Calculated properties

[r2SCAN] monoclinic MgZn(SO₄)₂ [P2₁/c]: nearest neighbours (S–O) = 1.46 Å, nearest neighbours (Zn–O) = 1.95 Å, nearest neighbours (Mg–O) = 1.99 Å
[r²SCAN+U shifted to the HSE06 gap] monoclinic LiCrF₄ [P2₁/c]: refractive index at long wavelengths = 1.53, electronic permittivity = 2.35, refractive index at 589 nm = 1.55, birefringence at long wavelengths = 0.045, birefringence at 589 nm = 0.047, Abbe number = 62
[r²SCAN+U] tetragonal Nb₉WO₂₅ [P4/n]: energy of formation = -2.91 eV/atom
[r²SCAN+rVV10] monoclinic SiBiP [Cc]: bulk modulus = 42 GPa
[r2SCAN] monoclinic La₂Ir₂Si₂C [C2/m]: plasma frequency = 2.96 eV, rms Fermi velocity = 3.38 ×10⁵ m/s, resistivity times mean free path = 21.0 ×10⁻¹⁶ Ω m², lowest plasma frequency = 2.15 eV, highest plasma frequency = 3.33 eV, resistivity times mean free path along best axis = 17.0 ×10⁻¹⁶ Ω m²
[r2SCAN] Hf3TiRu2 [P4/mmm]: electrons per atom (filled shells, Hf 5d) = 2.9, band centre from the Fermi level (filled shells, Hf 5d) = -2.38 eV, electrons per atom (filled shells, Ti 3d) = 2.9, band centre from the Fermi level (filled shells, Ti 3d) = -1.09 eV, electrons per atom (filled shells, Ru 4d) = 7.4, band centre from the Fermi level (filled shells, Ru 4d) = -2.74 eV
[r²SCAN+rVV10] monoclinic C₆H₈N₂ [P2₁/c]: elastic constant (C46) = 2.3 GPa
[r2SCAN] hexagonal Nb₄AuSiC₂ [P6̄m2]: mean Bader basin volume (Nb) = 12.9 Å³, mean Bader basin volume (Au) = 23.3 Å³, mean Bader basin volume (Si) = 18.5 Å³, mean Bader basin volume (C) = 11.4 Å³
[HSE06] MnAmO3 [Pnma]: calculated band gap = 1.69 eV
[HSE06] rhombohedral GdScO₃ [R3̄]: calculated least direct gap = 6.16 eV
[r2SCAN] Cu9O2(PO4)4(OH)2 [P-1]: energy of formation = -1.48 eV/atom
[r²SCAN shifted to the HSE06 gap] trigonal KLiHfF₆ [P3̄1c]: refractive index at long wavelengths = 1.41, electronic permittivity = 1.99, refractive index at 589 nm = 1.42, birefringence at long wavelengths = 0.009, birefringence at 589 nm = 0.009, Abbe number = 94
[r²SCAN shifted to the HSE06 gap] trigonal CaAlNpO₆ [P3̄1c]: refractive index at long wavelengths = 2.07, electronic permittivity = 4.30, refractive index at 589 nm = 2.16, birefringence at long wavelengths = 0.175, birefringence at 589 nm = 0.197, Abbe number = 15
[HSE06] tetragonal AmOBr [P4/nmm]: calculated band gap = 2.29 eV
[r2SCAN] orthorhombic IrAgB [Fdd2]: volume = 13.2 Å³/atom
[r²SCAN+U] triclinic KCo(SO₄)₂ [P1̄]: quadrupole coupling size (Co) = 184 MHz, highest NQR line (Co) = 39.3 MHz, field gradient Vzz (S) = -3.10 ×10²¹ V/m², field gradient's asymmetry (S) = 0.55, quadrupole coupling size (S) = 5.21 MHz, highest NQR line (S) = 2.73 MHz
[r2SCAN] KDyW2O8 [C2/c] (remark: 4f levels left out): energy above hull = 0.0 meV/atom, density = 7.36 g/cm³, formation energy with spin-orbit coupling = -2.768 eV/atom
[r2SCAN] tetragonal La₁₀Au₃As₈O₁₀ [I4/m]: mean Bader charge (La) = 2.01 e, mean Bader charge (Au) = -0.49 e, mean Bader charge (As) = -0.62 e, mean Bader charge (O) = -1.37 e
[r2SCAN] tetragonal Sr₂PtGa₁₀ [I4/mmm]: field gradient Vzz (Sr) = 2.44 ×10²¹ V/m², field gradient's asymmetry (Sr) = 0.00, quadrupole coupling size (Sr) = 18.0 MHz, highest NQR line (Sr) = 3.00 MHz
[r2SCAN] orthorhombic Ba₃CrO₆ [Cmc2₁]: electron mass (along b) = 15 m_e, electron mass (along a) = 18 m_e, electron mass (along c) = 28 m_e
[r2SCAN] orthorhombic Co₃Ni₂Rh [Fddd]: site moments (Ni) = 0.79 μB, site moments (Rh) = 0.83 μB
[r²SCAN+rVV10] Fe2RhSe4 [C2/m]: largest spin moment within a sphere = 2.98 μB
[r²SCAN+rVV10] monoclinic Rb₂BeAsH [P2₁/m]: field gradient Vzz (Be) = 1.03 ×10²¹ V/m², field gradient's asymmetry (Be) = 0.24, quadrupole coupling size (Be) = 1.32 MHz, highest NQR line (Be) = 0.664 MHz, field gradient Vzz (As) = 4.77 ×10²¹ V/m², field gradient's asymmetry (As) = 0.80
[r2SCAN] MnNi6Al [P4/mmm]: quadrupole coupling size (Al) = 0.396 MHz, highest NQR line (Al) = 0.119 MHz